DFT results

At the r²SCAN+U level, triclinic Mn<sub>3</sub>(P<sub>2</sub>O<sub>7</sub>)<sub>2</sub> in P1 shows a saturation magnetization of 0.52 T.
According to r2SCAN, monoclinic Na<sub>3</sub>Np<sub>2</sub>PuS<sub>6</sub> in C2/m has a saturation magnetization of 0.53 T.
According to r2SCAN, Na6RuF12 in P-1 has a saturation magnetization of 0.18 T.
According to r2SCAN, rhombohedral Hf<sub>3</sub>FeCo<sub>8</sub> in R3m has a saturation magnetization of 0.95 T and a P(E<sub>F</sub>) of -32 %.
At the r2SCAN level, tetragonal LiSr<sub>2</sub>CoN<sub>2</sub> in P4<sub>2</sub>/mnm shows a saturation magnetization of 0.22 T.
According to r2SCAN, Bi2In3O8 in C2/m has a saturation magnetization of 0.044 T and a P(E<sub>F</sub>) of -18 %.
At the r2SCAN level, orthorhombic VFeCoPt in Pmmm shows a saturation magnetization of 0.43 T and a P(E<sub>F</sub>) of -87 %.
According to r2SCAN, orthorhombic Ba<sub>6</sub>MgAu<sub>2</sub> in Immm has a saturation magnetization of 0.013 T and a P(E<sub>F</sub>) of -17 %.
At the r2SCAN level, trigonal ZnPt<sub>2</sub>O<sub>6</sub> in P-31m shows a saturation magnetization of 0.24 T and a P(E<sub>F</sub>) of -100 %.
At the r²SCAN+U+rVV10 level, rhombohedral CsKV<sub>2</sub>Cl<sub>8</sub> in R-3 shows a saturation magnetization of 0.13 T.
At the r²SCAN+U level, MgAl2VO6 in P1 shows a saturation magnetization of 0.13 T.
At the r2SCAN level, YMn₄S₈ in R3̄m shows a saturation magnetization of 0.22 T and a P(E<sub>F</sub>) of 89 %.
At the r2SCAN level, CaNbNi10 in Pmmm shows a saturation magnetization of 0.29 T and a P(E<sub>F</sub>) of -45 %.
According to r²SCAN+U, Li5Fe5Si7O24 in P1 has a saturation magnetization of 0.10 T.
At the r2SCAN level, tetragonal Mg<sub>2</sub>CoRh<sub>5</sub>B<sub>2</sub> in P4/mbm shows a saturation magnetization of 0.30 T and a P(E<sub>F</sub>) of -26 %.
According to r2SCAN, monoclinic Ni<sub>5</sub>Pt<sub>6</sub> in P2/m has a saturation magnetization of 0.52 T and a P(E<sub>F</sub>) of -53 %.
According to r²SCAN+rVV10, monoclinic C<sub>14</sub>H<sub>14</sub>MnN<sub>2</sub>O<sub>5</sub>S<sub>2</sub> in C2/c has a saturation magnetization of 0.15 T.
At the r²SCAN+rVV10 level, tetragonal Cs<sub>2</sub>CuI<sub>2</sub>Cl<sub>4</sub> in I4/mmm shows a saturation magnetization of 0.040 T.
At the r2SCAN level, hexagonal Zr<sub>4</sub>AuSnC<sub>2</sub> in P-6m2 shows a saturation magnetization of 0.043 T and a P(E<sub>F</sub>) of -3 %.
According to r²SCAN+U, orthorhombic Fe<sub>9</sub>Ti<sub>3</sub>O<sub>16</sub> in Pnnm has a saturation magnetization of 0.075 T.
According to r2SCAN, Ba3Mn2S7 in I4/mmm has a saturation magnetization of 0.25 T and a P(E<sub>F</sub>) of 48 %.
At the r²SCAN+rVV10 level, rhombohedral Tl<sub>3</sub>UNp<sub>3</sub>S<sub>8</sub> in R-3m shows a saturation magnetization of 0.38 T and a P(E<sub>F</sub>) of 100 %.
At the r2SCAN level, cubic CrMnRhGa in F-43m shows a saturation magnetization of 0.22 T and a P(E<sub>F</sub>) of 81 %.
According to r2SCAN, Na4Pu3WN8 in C2/m has a saturation magnetization of 0.53 T and a P(E<sub>F</sub>) of 100 %.